Calculated properties

| crystal | symmetry | case | theory | remark | result |
|---|---|---|---|---|---|
| ordered Ge0.25Si0.75 | P31m, trigonal | neutral Li interstitial (Li_i), supercell size: 72 atoms, chemical potential limit: Si-rich | r2SCAN | - | formation energy E_f 0.29 eV |
| NbW6Mo5 | Immm, orthorhombic | (0 0 1) face, film thickness 13.4 Å | LDA | - | work function 4.58 eV |
| Cr6InSi | Pm-3, cubic | neutral missing In atom (v_In), 32-atom supercell, elemental reference states | PET-OMat-S (machine-learned potential) | - | formation energy E_f 1.46 eV |
| Cs4PdPtNi2H12 | C2/m, monoclinic | - | HSE06 | doubtful: it includes the strain energy of another functional's geometry | Cs2PdNiH6–Cs2PtNiH6 mixing energy (P-3m1 endmembers as reference) 17.88 meV atom⁻¹ |
| Ga6N3P2As | Pm | - | r2SCAN | - | a-axis length 6.156 angstrom; unit-cell parameter b 3.546 angstrom; unit cell dimension c 8.601 angstrom |
| tetragonal calcium tungsten oxide | - | Fe substitutional on W (Fe_W), 25% Fe doping | HSE06 | - | computed ε(lowest unoccupied) − ε(highest occupied) 3.486 eV; net spin magnetization integrated over the cell 2 μB; highest spin magnetic moment among all atomic sites 1.521 μB |
| ordered HgAl3.5In0.5Sb4Te | Pm, monoclinic | - | PBEsol | - | volume per atom 30.7 Å^3/atom |
| AgSCO3F3 | R-3, rhombohedral | sheet, 2-layer | r2SCAN+D3(BJ) | - | harmonic mean of the directional hole effective masses 1.735 m₀ |